First-principles data

unsupported (101) nanosheet comprising 6 cationic layers of t-ZrO₂ (P42/nmc), unpassivated, 1 substitutional Al on Zr and 1 F on O per 45 Å² cell in cation layer 2 from the surface, orientation indexed to a = 3.6 Å, b = 3.6 Å, c = 5.2 Å; r²SCAN+rVV10 (remark: not checked against measurements; the k-mesh can miss a band edge); ionization potential (IP) at the face nearest the dopants 7.11 eV; ionization energy at the surface far from the dopants 7.15 eV; χ (dopant-side surface) 2.85 eV; electron affinity E_ea of the film face away from the dopants 2.89 eV; computed band gap E_g (counting any surface states) 4.2 eV
unsupported (100) nanosheet comprising 12 cationic layers of t-Hf₀.₅Zr₀.₅O₂ (P42/nmc), indexed with a = 3.6 Å, b = 3.6 Å, c = 5.2 Å, alternating Hf/Zr layers, no adsorbates; one-shot HSE06 on r²SCAN+rVV10 orbitals and geometries (remark: this method missed its lab check; the k-mesh can miss a band edge); ionization energy from the bulk VBM averaged over both surfaces 6.95 eV